Computed values

formula	space group	system	theory	result
NiHgF₆	#148	point defect Ga_Hg, 1 in 4	WC	calculated electronic gap between occupied and empty levels 0.000 eV
Pd₅PbBi	#123	-	PBEsol+DMFT	maximum PM-phase persistent d-shell moment 0.014 μB; largest instantaneous d-electron local moment 0.665 μB; effective mass enhancement 1.025
MgZnBi	-	ultrathin sheet	WC	WF 3.8 eV
Sc5Zn4Al	P4/mmm	(101) surface, 9.7 Å film	r²SCAN+rVV10	surface energy per unit area 1.8 J m⁻²